Calculated properties

With Boltzmann equation in r2SCAN, we obtain for AlLuTeO<sub>6</sub> in P312, No. 149 (temperature: 300) a mean phonon thermal conductivity at 300 K calculated with the r2SCAN functional of 13.2 W/m-K, a smallest eigenvalue of the κ<sub>L</sub> tensor at 300 K (r2SCAN-BTE) of 11.54 W/m-K, a lattice thermal conductivity anisotropy ratio κ<sub>max</sub>/κ<sub>min</sub> at 300 K (BTE, r2SCAN) of 1.22, an average frequency-normalised phonon linewidth at 300 K (Boltzmann transport, r2SCAN) of 0.8 % and an off-diagonal share of the lattice thermal conductivity at 300 K from r2SCAN Boltzmann transport of 1 %.
Calculations on CsCdSb in P63/mmc (temperature: 300) with Boltzmann equation in r2SCAN yield a mean phonon thermal conductivity at 300 K calculated with the r2SCAN functional of 1.17 W/m-K.
Calculations on pyrite-type CoPS (temperature: 300) with Boltzmann equation in r2SCAN yield a mean phonon thermal conductivity at 300 K calculated with the r2SCAN functional of 51.4 W/m-K.
With Boltzmann equation in r2SCAN, we obtain for LiZnVO4 in Cmcm (temperature: 300) a mean phonon thermal conductivity at 300 K calculated with the r2SCAN functional of 4.3 W/m-K, a smallest eigenvalue of the κ<sub>L</sub> tensor at 300 K (r2SCAN-BTE) of 3.98 W/m-K, a lattice thermal conductivity anisotropy ratio κ<sub>max</sub>/κ<sub>min</sub> at 300 K (BTE, r2SCAN) of 1.14, an average frequency-normalised phonon linewidth at 300 K (Boltzmann transport, r2SCAN) of 5.5 % and an off-diagonal share of the lattice thermal conductivity at 300 K from r2SCAN Boltzmann transport of 12 %.